Simulation summary

1. clean (010) face of orthorhombic NiSi (Pnma, shortest axis b), intact adsorbed GeH4, coverage 0.89 per nm²: r2SCAN on r2SCAN+rVV10 geometries (remark: the thin slab distorts; the surface is metastable, as it has a lower form; partly dissociated, with a bond stretched by over 18%; at best metastable, as a reacted form is lower) work function with the adsorbate 4.51 eV
2. Mo(110)-(2×1) with 0.5 ML of O in threefold hollow sites, intact adsorbed SiH3(NiPr2), coverage 0.89 per nm²: r2SCAN on r2SCAN+rVV10 geometries (remark: at best metastable, as a reacted form is lower) work function with the adsorbate 4.13 eV
3. clean RuAl(110) slab, intact adsorbed ZrCl4, coverage 1.00 per nm²: r2SCAN on r2SCAN+rVV10 geometries work function with the adsorbate 4.92 eV
4. Ir(111), with a quarter layer of O in fcc hollows (2×2), intact adsorbed O2, coverage 0.98 per nm²: r2SCAN on r2SCAN+rVV10 geometries work function with the adsorbate 5.96 eV
5. bare CoSi2(111), ending in a Si-Co-Si trilayer, adsorbed atomic N, coverage 0.91 per nm²: r2SCAN on r2SCAN+rVV10 geometries (remark: a bond of the surface opens) work function with the adsorbate 5.08 eV
6. Ru(0001), with a full layer of H in fcc hollows, reacted O3 (split into H2O2 (with H2 from the slab, on Ru) and O (on Ru)), coverage 0.99 per nm²: r2SCAN on r2SCAN+rVV10 geometries (remark: other products may be lower) work function with the adsorbate 5.26 eV
7. bare TiN(100), intact adsorbed Pt(MeCp)Me3, coverage 0.86 per nm²: r2SCAN on r2SCAN+rVV10 geometries (remark: partly dissociated, with a bond stretched by over 18%) work function with the adsorbate 3.41 eV
8. bare W(110) slab, intact adsorbed NMe3, coverage 0.88 per nm²: r2SCAN on r2SCAN+rVV10 geometries work function with the adsorbate 3.83 eV